At the r2SCAN+rVV10 level, the (010) surface of Rb2MnTe2 [Ibam] (ending in Rb over Te) shows a theoretical gap at face of 2.65 eV. At the r2SCAN meta-GGA level, the (100) surface of K2Zn3(SeO3)4 [C2/c] (ending in K over Se) shows a theoretical gap at face of 4.64 eV. At the r2SCAN meta-GGA level, scheelite LuNbO4(112) [#88] (top layer O, then 2 O) shows a theoretical gap at face of 3.96 eV. According to r2SCAN meta-GGA, the (010) surface of K2B12F12 [C2/c] (ending in 2 F over half a plane of K and 2 F) has a theoretical gap at face of 2.87 eV. At the r2SCAN meta-GGA level, Ba3P4O13(2-10) [#2] (top layer O, then O (out of 3 O), 2 O (out of 3 O) and 3 O) shows a theoretical gap at face of 5.21 eV. According to r2SCAN meta-GGA, the (110) surface of Cs2NaInF6 [Fm-3m] (ending in 2 F over Cs2NaInF2) has a theoretical gap at face of 5.73 eV. According to r2SCAN meta-GGA, double perovskite Ba2LuSbO6(111) (top layer a half-occupied layer of Lu, then BaO3) has a theoretical gap at face of 1.64 eV. At the r2SCAN+rVV10 level, the (100) surface of rock-salt CaTe [Fm-3m] (ending in CaTe over CaTe) shows a theoretical gap at face of 1.88 eV. At the r2SCAN meta-GGA level, BaPt2S3(101) [#92] (top layer a half-occupied layer of Pt, then Ba) shows a theoretical gap at face of 0.15 eV. At the r2SCAN+U level, CaCo2F6(11-20) [#162] (top layer 2 F, then F) shows a theoretical gap at face of 3.94 eV. At the r2SCAN meta-GGA level, MgAl4O7(110) [#15] (top layer O, then Al) shows a theoretical gap at face of 3.51 eV. At the r2SCAN meta-GGA level, the (11-20) surface of GaAlP2 [R3m] (ending in GaAlP2 over GaAlP2) shows a theoretical gap at face of 1.46 eV. At the r2SCAN+U level, Mn2Si(P2O7)2(100) [#15] (top layer Mn, then O) shows a theoretical gap at face of 3.84 eV. At the r2SCAN+rVV10 level, C3H8Cl5N2NaO2Os(100) [#2] (top layer H, then H, C (out of CHN), N (out of HNClO), Cl, C, HClO (out of HNClO), H, HN (out of CHN), C, NaOs and H) shows a theoretical gap at face of 0.63 eV. According to r2SCAN+U, CoNbO4(100) [#12] (top layer O, then Nb) has a theoretical gap at face of 1.35 eV. According to r2SCAN meta-GGA, Zr(SeO3)2(010) [#14] (top layer O, then O) has a theoretical gap at face of 4.33 eV. At the r2SCAN meta-GGA level, scheelite-type LiBiF4(001) (top layer 2 F, then LiBi) shows a theoretical gap at face of 5.09 eV. According to r2SCAN meta-GGA, the (0001) surface of Ba2SrTeO6 [R-3] (ending in half a plane of Sr over Ba) has a theoretical gap at face of 2.67 eV. At the r2SCAN meta-GGA level, LiNb13O33(100) [#12] (top layer a half-occupied layer of O, then Nb, O, a half-occupied layer of O, NbO, O, a half-occupied layer of O and NbO2) shows a theoretical gap at face of 1.70 eV. According to r2SCAN meta-GGA, the (10-1) surface of PrB3O6 [C2/c] (ending in 2 O over B) (remark: 4f levels left out) has a theoretical gap at face of 5.29 eV. At the r2SCAN meta-GGA level, AgScS2(10-11) [#164] (top layer a half-occupied layer of Ag, then S) shows a theoretical gap at face of 1.28 eV. According to r2SCAN+rVV10, Ca5GeSe6(111) [#12] (top layer Ca2Se2, then CaGeSe2) has a theoretical gap at face of 2.33 eV. At the r2SCAN meta-GGA level, the (0001) surface of Ba5V3O12F [P63/m] (ending in half a plane of Ba over 3 O) shows a theoretical gap at face of 4.29 eV. At the r2SCAN meta-GGA level, LiNO3(10-11) [#167] (top layer a half-occupied layer of LiO2, then NO) shows a theoretical gap at face of 3.39 eV. According to r2SCAN meta-GGA, spinel ZnAl2Se4(111) (top layer a half-occupied layer of Al, then Se) has a theoretical gap at face of 0.84 eV. According to r2SCAN+U, SrMn(SeO3)2(001) [#14] (top layer MnSeO, then a half-occupied layer of O, a half-occupied layer of O and O) has a theoretical gap at face of 3.35 eV. According to r2SCAN meta-GGA, Li2GeO3(100) [#36] (top layer Li, then O) has a theoretical gap at face of 4.48 eV. According to r2SCAN meta-GGA, Tm6ReO12(21-34) [#148] (top layer O (out of Tm6ReO12), then Tm6ReO11 (out of Tm6ReO12) and Tm6ReO12) (remark: 4f levels left out) has a theoretical gap at face of 0.13 eV. At the r2SCAN+U level, double perovskite NiMnSc2O6(111) (top layer 3 O, then 2 O) shows a theoretical gap at face of 1.05 eV. At the r2SCAN meta-GGA level, Sr3Ta2O8(11-1) [#15] (top layer Sr (out of SrO), then O (out of SrO) and O) shows a theoretical gap at face of 4.10 eV. At the r2SCAN meta-GGA level, CoP2(010) [#14] (top layer P, then Co) shows a theoretical gap at face of 0.27 eV. According to r2SCAN+U, Mg2NiTa2O8(100) [#15] (top layer Mg, then O) has a theoretical gap at face of 3.83 eV.